First-principles data

Task: estimate the r2SCAN+rVV10 result for double perovskite O6Sr2TaY.
Answer: net magnetic moment 0.00 μB/atom

Q: What does r2SCAN meta-GGA give for CaGeLi2Se4 [I-42m]?
A: The net magnetic moment is 0.00 μB/atom.

Task: estimate the r2SCAN+rVV10 result for HoLiS2 [R-3m] (remark: 4f moments left out).
Answer: net magnetic moment 0.00 μB/atom

Task: estimate the r2SCAN meta-GGA result for B2Li2O10Sc2Te [P2_1/c].
Answer: net magnetic moment 0.00 μB/atom

Task: estimate the r2SCAN+rVV10 result for Au3Mg2 [I4/mmm].
Answer: net magnetic moment 0.00 μB/atom

Q: What does r2SCANh give for AlGa7Mg4N16Sn4 [I-4]?
A: The net magnetic moment is 0.00 μB/atom.

Task: estimate the HSE06 hybrid DFT result for alpha-CaF2.
Answer: net magnetic moment 0.00 μB/atom

Task: estimate the r2SCAN+rVV10 result for Tl2Cu2Zr3Se8 [C2/m].
Answer: net magnetic moment 0.00 μB/atom